the gas-phase dissociative electron attachment e⁻ + Mo(NtBu)Cl2 → Mo(NtBu)Cl + Cl⁻ by ωB97M-V//ωB97X-D3(BJ) (remark: not checked against measurements) => thermodynamic threshold (T = 0 K) 0.65 eV